DFT results

DFT (PBEsol) predicts that the (112̄0) surface plane of hexagonal IrB₃ [P6₃/mmc] (t_film = 5.8 Å) (remark: doubtful) has a density of states within about 0.2 eV of the Fermi level of 0.364 states/eV per atom.
r2SCAN meta-GGA predicts that the (110) surface of triclinic CuWO4 [P-1] (3.4 Å film) (remark: not the ground state) has a largest spin moment on one atom of 0.668 μB.
LAK predicts that a neutral Zr vacancy in ZrSc3N4 [Pm-3m] (32-atom cell, from the pure elements) has a formation energy of 4.44 eV.
rVV10 predicts that Nb substituting for Si in orthorhombic CuSiO₃ (copper metasilicate) [Pmma] (dopant: Nb, 12.5%) (remark: not the ground state) has a calculated gap between filled and empty levels of 0.000 eV.
PET-OMat-S (machine-learned potential) gives Mo substituting for Ta in cubic TaFe₄Zn [F4̄3m] (1 in every 4 substituted) a substitution energy of 0.90 eV.
HISS gives the (101̄0) surface plane of hexagonal NbCoP [P6̄2m] (t_film = 15.6 Å) (remark: doubtful: it includes the strain energy of another functional's geometry) a surface energy of 3.05 J/m2.
SevenNet-l3i5+D3(BJ) (machine-learned potential) gives the (100) surface of IrBiS [Pca21] (12.3 Å film) a surface energy of 1.22 J/m2.
BEEF-vdW gives the (010) surface plane of orthorhombic LiSrAs [Pnma] (t_film = 11.2 Å) (remark: doubtful: it includes the strain energy of another functional's geometry) a surface energy of 0.71 J/m2.
DFT (PBEsol) gives monoclinic Sr₃CaZr₄O₁₂ [Pm] an onset of strong absorption (10 per μm) of 4.279 eV, a reflectance at 589 nm of 15.03 %, a refractive index at 589 nm of 2.266, an extinction coefficient at 589 nm of 0.000, a refractive index at 193 nm of 2.247 and an extinction coefficient at 193 nm of 1.526.
HISS gives the (010) surface plane of double perovskite La₂ZnPtO₆ (t_film = 5.7 Å) an ionization potential of 6.58 eV.
MACE-MPA-0 (machine-learned potential) predicts that the (100) surface of SrPt2GaAl [I-4m2] (6.3 Å film) has a surface energy of 0.95 J/m2.
DFT (PBEsol) predicts that Sn substituting for Al (9-fold site) in trigonal La₃NiAl₅ [P31m] (1 in every 15 substituted) has a substitution energy of -0.73 eV.
r2SCAN meta-GGA predicts that the (010) surface plane of orthorhombic CaScNi₂Al₄ [Amm2] (t_film = 6.0 Å) has a density of states within about 0.2 eV of the Fermi level of 0.744 states/eV per atom.
HSE06 hybrid DFT gives the (101̄0) surface plane of hexagonal Y₃Au₂Ag₃ [P6̄2m] (t_film = 19.1 Å) a work function of 3.37 eV.
WC predicts that the (11-20) surface of Au3Cu [R-3m] (8.5 Å film) has a work function of 4.74 eV.
rVV10 predicts that orthorhombic V₂NbMoTe₈ [Pmm2] has a density of states within about 0.4 eV of the Fermi level of 0.582 states/eV per atom, a spin polarisation near the Fermi level of -4.36 % and a largest spin moment on one atom of 1.037 μB.
r2SCAN meta-GGA gives Pd substituting for Ag in cubic AgBC₄N₄ (silver tetracyanoborate) [P4̄3m] (1 in every 4 substituted) a net spin moment of the cell of 1 μB and a largest spin moment on one atom of 0.770 μB.
HSE06 hybrid DFT gives the (001) surface of CaNiSi2 [Cmcm] (7.8 Å film) a density of states within about 0.2 eV of the Fermi level of 0.370 states/eV per atom.
r2SCAN meta-GGA predicts that a neutral Au vacancy (site 3 of 5) in tetragonal Au₁₄AgAl [P4/mmm] (32-atom supercell, referenced to the pure elements) has a formation energy of 0.46 eV.
HSE06 hybrid DFT predicts that the (100) surface plane of tetragonal Nb₂Ir₂In [P4/mbm] (t_film = 7.7 Å) has a work function of 4.22 eV.
r2SCAN meta-GGA predicts that Zn substituting for Mg in cubic Mg₃Co₄Si₄ [I4̄3m] (1 in every 12 substituted) has a density of states within about 0.4 eV of the Fermi level of 0.399 states/eV per atom.
PBEsol+D3 predicts that Se substituting for Br in vacancy-ordered double perovskite cesium tellurium bromide [Fm3̄m] (1 in every 24 substituted) has a substitution energy of 2.52 eV.
DFT (PBEsol) predicts that a neutral Co vacancy in CoPd6Zn [P4/mmm] (32-atom cell, from the pure elements) has a formation energy of 1.16 eV.
BLYP predicts that a neutral Pd vacancy (site 1 of 2) in hexagonal Pd₆InSb [P6̄m2] (24-atom supercell, referenced to the pure elements) (remark: doubtful: it includes the strain energy of another functional's geometry) has a formation energy of -0.09 eV.